Computed values

compound; space group; system; method; remark; result
isolated neutral Ar–Ag diatomic system; -; lowest electronic state found, head-on collision, by centre-of-mass energy; scalar-relativistic MP2; not checked against measurements; "r_min at 1000 eV 0.578 Å; r_min at 3000 eV 0.3925 Å"
amorphous SiO2 with 4.1 F per nm²; -; ligand transfer F* + BCl3 → Cl* + BFCl2, which hands Cl to a top Si atom (originally bonded to 3 O and 1 F), 1.45 nm² cell; ωB97M-V//r²SCAN+rVV10 with a CCSD(T) cluster correction; "not checked against measurements; one patch of a glass that a learned potential made"; "reactant adsorption energy before reaction (negative means binding) -0.47 eV; overall reaction energy, separated reactants to separated products 0.01 eV; final-state energy before desorption, relative to the separated reactants -0.18 eV; E_des of the gaseous product 0.18 eV"
amorphous indium gallium zinc oxide with an atomic ratio of In:Ga:Zn = 5:1:3; -; "O atom (bonded to 2 In, 1 Ga and 1 Zn; to 1 In and 2 Ga without the defect; 3.83 Å from the defect) at interstitial H (charge -1; as a hydroxyl; nearest metals Ga at 2.4 Å, In at 2.4 Å, In at 2.7 Å, Ga at 2.9 Å and In at 2.9 Å)"; LAK on r²SCAN geometries; "such values missed their lab check; a learned potential made the glass; the structure isn't a minimum in HSE06; metals trap two of the electrons, and in HSE06 such forms are almost never as stable as charge +1; includes a lasting rearrangement of the glass"; ¹⁷O QCC (C_Q) 3.51 MHz
low-density non-crystalline InGaZnO4 (mass density 5.24 g/cm³); -; "O atom (bonded to 1 In, 1 Ga and 1 Zn; 3.05 Å from the defect) at interstitial H (charge -1; as a hydroxyl; nearest metals Ga at 2.4 Å, Zn at 2.5 Å, Ga at 3.1 Å, Ga at 3.6 Å and Zn at 3.6 Å)"; LAK on r²SCAN geometries; "such values missed their lab check; a learned potential made the glass; it may ionize in a larger cell; metals trap two of the electrons, and in HSE06 such forms are almost never as stable as charge +1; includes a lasting rearrangement of the glass"; ¹⁷O QCC (C_Q) 5.16 MHz
bare TiN(100); -; "surface Ti atom (bonded to 5 N, and to O and Mo of the adsorbate; 0.1 Å above the adsorbate-free surface's top heavy atom) beside the adsorbed product of the step MoO2Cl2 → MoO2Cl* + Cl*, coverage 0.86 per nm²"; RPBE ΔSCF on r²SCAN+rVV10 geometries; "its lab check passed, but had no case like this; the product may have lower forms"; XPS chemical shift of Ti 2p3/2 from the substrate component 0.06 eV
aqueous reaction H3PO4 + [BF2(OH)(OSiH3)]⁻ → [P(O)(OH)2(OBF2(OH))]⁻ + SiH3(OH); -; undissociated molecules at 1 mol/L in pure water, no explicit solvent; ωB97M-V/C-PCM//B3LYP-D4; checked against only a few measurements; ΔG at 25 °C -26.8 kJ mol⁻¹
isolated neutral O–Pb diatomic system; -; lowest electronic state found, relative to the separate atoms; scalar-relativistic Hartree-Fock; "not checked against measurements; lacks spin-orbit coupling, which matters here"; "interatomic potential at 1.5 Å 4.376 eV; interatomic potential at 1.6 Å 1.381 eV; interatomic potential at 1.8 Å -0.838 eV"
CCHCH(O)CC/Ru(10-15) adsorption system; -; -; optB88-vdW//rev-vdW-DF2; the same calculation in rev-vdW-DF2 missed its lab check; formation energy relative to CH4(g), H2O(g) and H2(g) 5.15 eV
Mo(110) with one threefold-site O atom per two top-layer Mo atoms (2×1 periodicity); -; "O atom (in CHO2; bonded to C, and to 2 Mo of the surface) of reacted HCOOH (split into CHO2 (on Mo) and H (on O)), coverage 0.89 per nm²"; RPBE ΔSCF on r²SCAN+rVV10 geometries; other products may be lower; oxygen 1s electron binding energy below the Fermi level after calibration against a single experimental peak 532.05 eV
gaseous Pd(allyl)2; -; name: bis(allyl)palladium; binary-encounter-Bethe (BEB) theory on Hartree-Fock orbitals with an ωB97M-V threshold; "not checked against measurements; Hartree-Fock's electronic state may differ from DFT's"; "electron-impact total ionization cross section (TICS) at 8 eV 0.0773 Å²; electron-impact total ionization cross section (TICS) at 10 eV 0.624 Å²; electron-impact total ionization cross section (TICS) at 12 eV 1.39 Å²; electron-impact total ionization cross section (TICS) at 15 eV 3.40 Å²; electron-impact total ionization cross section (TICS) at 20 eV 7.51 Å²; electron-impact total ionization cross section (TICS) at 30 eV 13.6 Å²"
beta-Si3N4; -; platinum substituting for silicon (PtSi), charge +1, spin 1/2, about Cs symmetry, nucleus: N with 3 Si at 1.71 to 1.73 Å, 4.39 Å from the atom with the most spin; HSE06 hybrid DFT; -; "isotropic hyperfine parameter A_iso of ¹⁴N 4.28 MHz; ¹⁴N dipolar HFCC A_dip (A∥ = A_iso + 2A_dip) 1.52 MHz; ¹⁴N nuclear quadrupole coupling constant -2.07 MHz; asymmetry parameter of the electric-field-gradient (EFG) tensor 0.21; ∫(ρ↑ − ρ↓) dV over the atom's Voronoi cell 0.027 electrons; s-projected spin magnetization within the atom's PAW sphere 0.002 electrons"
gaseous C6F12O⁻; -; doublet, anion of: perfluoro(2-methyl-3-pentanone); ωB97X-D3(BJ); -; ZPE 2.005 eV
amorphous Al2O3 with 7.2 OH per 100 Å² of surface; -; "reaction [C6H6N]* + Mo(cht)(CO)3 → [C6H6N]Mo(cht)(CO)2* + CO (Mo(cht)(CO)3 = tricarbonyl(cycloheptatriene)molybdenum) at a full inhibitor layer of aniline (bound by aniline + OH* → C6H6N* + H2O; 4.5 per nm²), 1.11 nm² cell"; r²SCAN+rVV10; "not checked against measurements; from a constrained structure, not a true saddle; one patch of a glass that a learned potential made; the slab has a lower form"; "ΔETS (vs. separated reactants) 5.20 eV; reaction barrier from the adsorbed state 5.79 eV"
Si(100)-(2×1), with one OH and one H on each dimer, and every OH on the same side of the row; -; "O atom (in C2H4O2; bonded to C, and to Si of the surface) of reacted acetic acid (inserted into a surface Si-Si bond), coverage 0.85 per nm²"; HSE06 ΔSCF on r²SCAN+rVV10 geometries; other products may be lower; O 1s XPS peak position on a binding-energy scale zeroed at the adsorbate-free surface's vacuum level and calibrated with one measured line 536.16 eV
sinoite (Si2N2O); -; oxygen vacancy (VO), net spin 0 μB at charge 0 and 1 μB at charge -1; HSE06 + one-dimensional multiphonon theory; such values missed their lab check badly, and real capture can be far faster; "electron trapping cross-section at 300 K, direct multiphonon mechanism, trap charge 0 before capture 4.3e-16 cm²; electron trapping cross-section at 150 K, direct multiphonon mechanism, trap charge 0 before capture 6.5e-16 cm²; electron trapping cross-section at 450 K, direct multiphonon mechanism, trap charge 0 before capture 3.2e-16 cm²; nonradiative electron capture coefficient at 300 K, direct multiphonon emission, for a center initially in charge state 0 7.5e-09 cm³/s; Eσ for electron capture near 300 K, initial charge state q = 0 -0.02 eV"
O-site N in amorphous In-Ga mixed oxide ([In]:[Ga] = 1:5); -; at an O site originally bonded to Ga at 1.84 Å, Ga at 1.84 Å, Ga at 1.92 Å, Fermi level at the conduction band minimum, against ½N2 and ½O2; DD-PBE0; "a learned potential made the glass; not checked against measurements, and a related check on crystals missed; one site in one model"; ΔEf (charge -1) 2.62 eV
transfer of one H atom from adsorbed cyclo[C(CHCH2)CHCHCHCH] to the surface, giving cyclo[C(CHCH)CHCHCHCH]*, on the aluminum-terminated (100) facet of RuAl; -; -; RPBE//rev-vdW-DF2; not checked against measurements; energy of reaction with all species adsorbed separately 0.60 eV
H substituting for Se in free-standing monolayer 1T-SnSe2; -; -; rev-vdW-DF2; "a shallow level, mostly set by the cell's size; depends on the cell's size; such values missed their lab check"; "transition level ε(1+/0) measured from the VBM 0.41 eV; donor ionization energy (1+/0) 0.31 eV; absolute (+1/0) transition level (vacuum level = 0) -5.77 eV"
4H-SiC; -; interstitial silicon (Si_{i}), in its lowest form at each charge; r2SCAN meta-GGA; not checked against measurements; "ΔV_rel (q = -2, EF = EV) 21.4 Å³; V_rel (q = -2, EF = CBM) 20.6 Å³; dE_f/dε_∥ ((001) biaxial strain, tension positive, charge state -2, EF = E_VBM) -523 meV/%; strain derivative of the defect formation energy for uniaxial stress along [100] (tensile strain positive), charge state -2, EF at the VBM, minimum over defect orientations -308 meV/%; max. dE_f/dε over orientations (uniaxial stress ∥ [100], tensile ε > 0, q = -2, EF = E_VBM) -66 meV/%"
fcc Ir; Fm-3m, No. 225; defect pair of a monovacancy and a silicon substitutional (VIr–SiIr), in the lowest form on its migration path; r2SCAN meta-GGA; the same calculation in PBEsol missed its lab check; relaxation volume -6.8 Å³
gas-phase dissociation BMe2(NEtMe)⁺ → BMe(NEtMe)⁺ + CH3; -; -; ωB97M-V//ωB97X-D3(BJ); not checked against measurements; fragmentation energy at 0 K 1.52 eV
manganese at the Σ5 [001](210) symmetrical tilt grain boundary in fcc copper; -; substituting for Cu, 1.17 solute atoms per nm²; PBEsol + Landauer transport; "the same calculation in r2SCAN missed its lab check on pure metals' clean boundaries; what a magnetic solute adds depends strongly on the functional; may not be converged"; "excess specific resistance relative to the clean boundary 0.050 fΩ m²; AR 0.189 fΩ m²; mean electron reflectivity 18.0 %; G/A (Landauer) 0.9503 ×10¹⁵ S/m²"
removal of AsH3 from gaseous GaH(AsH3) to leave GaH; -; -; ωB97M-V//ωB97X-D3(BJ); not checked against measurements; bond dissociation energy D_0 0.15 eV
Mo(C6H6)2 adsorbed on Co(0001), with a full layer of H in fcc hollows; -; coverage 1.19 per nm², intact; r²SCAN+rVV10; -; "net Bader charge of the adsorbate 0.33 e; Φ(with adsorbate) − Φ(without adsorbate) -2.02 eV; modulus of the adsorbate's Hirshfeld-projected spin magnetic moment 0.37 μB"